{"formula": "cyclo[CCCH(O)CHCHCH]_ad → CCHCHCHCH(C)O_ad on the (10-15) surface of Ru", "xc": "optB88-vdW//rev-vdW-DF2", "remark": "the same calculation in rev-vdW-DF2 missed its lab check", "transition-state energy relative to the adsorbed reactant [eV]": 0.71}
{"formula": "dissociation of adsorbed Al(N(CH3)2)2Cl into adsorbed Al(N(CH3)2)Cl and N(CH3)2 on Al-terminated Al3Ti(110)", "xc": "optB88-vdW//rev-vdW-DF2", "remark": "the same calculation in rev-vdW-DF2 missed its lab check", "transition-state energy relative to the adsorbed reactant [eV]": 0.87, "apparent activation barrier, referenced to the gas-phase reactant [eV]": -1.98}
{"formula": "H-transfer step from adsorbed H2O to the Ir(211) surface, H2O* → OH* + H*", "xc": "RPBE//rev-vdW-DF2", "transition-state energy relative to the adsorbed reactant [eV]": 0.64, "apparent activation barrier, referenced to the gas-phase reactant [eV]": 0.36}
{"formula": "reaction SiF3* → SiF2* + F* on Ru/Si-terminated CsCl-type RuSi(110)", "xc": "rev-vdW-DF2", "remark": "this method missed its lab check", "transition-state energy relative to the adsorbed reactant [eV]": 0.88}
{"formula": "the reaction CCHCH2CCCHCHC* → CHCCCH2CHC* + CHC* on Rh(211)", "xc": "optB88-vdW//rev-vdW-DF2", "remark": "the same calculation in rev-vdW-DF2 missed its lab check", "transition-state energy relative to the adsorbed reactant [eV]": 1.29}
{"formula": "F-transfer step from adsorbed Al(CH3)F2 to the Mo(110) surface, Al(CH3)F2* → Al(CH3)F* + F*", "xc": "optB88-vdW//rev-vdW-DF2", "remark": "the same calculation in rev-vdW-DF2 missed its lab check", "transition-state energy relative to the adsorbed reactant [eV]": 0.58, "apparent activation barrier, referenced to the gas-phase reactant [eV]": -1.27}
{"formula": "reaction C2* → 2 C* on Si-terminated C49-TiSi2(021) (axes a < c < b)", "xc": "optB88-vdW//rev-vdW-DF2", "remark": "the same calculation in rev-vdW-DF2 missed its lab check", "transition-state energy relative to the adsorbed reactant [eV]": 0.83}
{"formula": "the reaction Al(CH3)3Cl* → Al(CH3)2Cl* + CH3* on Co(0001)", "xc": "RPBE//rev-vdW-DF2", "remark": "a bond is so stretched that an adsorbate may be little more than its pieces; a reactant or product has no intact minimum; the top lies below the separated reactants or products", "transition-state energy relative to the adsorbed reactant [eV]": -0.03}
{"formula": "Mo(NH)I2* decomposition to MoNI2* + H* over Mo/N-terminated β-Mo2N(001)", "xc": "r2SCAN+rVV10//rev-vdW-DF2", "remark": "the same calculation in rev-vdW-DF2 missed its lab check; the program warned about an electronic state", "transition-state energy relative to the adsorbed reactant [eV]": 1.27}
{"formula": "SiHF2(ads) → SiHF(ads) + F(ads) on Si-terminated TaSi2(10-12)", "xc": "r2SCAN+rVV10//rev-vdW-DF2", "remark": "the same calculation in rev-vdW-DF2 missed its lab check; the surface itself rearranges", "transition-state energy relative to the adsorbed reactant [eV]": 0.28}
{"formula": "the reaction SiF2CH3* → CH3* + SiF2* on Si-terminated MnP-type RhSi(011) (axes b < a < c)", "xc": "r2SCAN+rVV10//rev-vdW-DF2", "remark": "the same calculation in rev-vdW-DF2 missed its lab check", "transition-state energy relative to the adsorbed reactant [eV]": 0.56}
{"formula": "dissociation of WCl5* into WCl4* and Cl* on the Si-terminated (112) surface of tetragonal WSi2 precovered with 14.5 Si/nm²", "case": "1.24 nm² cell", "xc": "r2SCAN+rVV10//rev-vdW-DF2", "remark": "the same calculation in rev-vdW-DF2 missed its lab check on clean surfaces' barriers; the search may have missed a lower arrangement of the layer", "transition-state energy relative to the adsorbed reactant [eV]": 0.26, "apparent activation barrier, referenced to the gas-phase reactant [eV]": -2.98, "ΔEa,app (covered − clean), with gas-phase reference states [eV]": 0.14}
{"formula": "the reaction Ti(NH3)Br2* → Ti(HBr)(NH2)Br* on N/Ti-terminated TiN(100)", "xc": "RPBE//rev-vdW-DF2", "transition-state energy relative to the adsorbed reactant [eV]": 1.62}
{"formula": "reaction Al(N(CH3)2)2(iPr-amd)* → Al(N(CH3)2)(iPr-amd)* + N(CH3)2* on Al-terminated θ-CuAl2(001)", "case": "iPr-amd: N,N'-diisopropylacetamidinate", "xc": "rev-vdW-DF2", "remark": "this method missed its lab check", "transition-state energy relative to the adsorbed reactant [eV]": 0.69, "apparent activation barrier, referenced to the gas-phase reactant [eV]": -1.53}
{"formula": "elementary step CCN* → CN* + C* on NiSi(111) with mixed Ni/Si termination", "xc": "optB88-vdW//rev-vdW-DF2", "remark": "the same calculation in rev-vdW-DF2 missed its lab check", "transition-state energy relative to the adsorbed reactant [eV]": 1.99}
{"formula": "reaction CNH* → NH* + C* on Mo/Si-terminated tetragonal MoSi2(110)", "xc": "RPBE//rev-vdW-DF2", "transition-state energy relative to the adsorbed reactant [eV]": 1.29}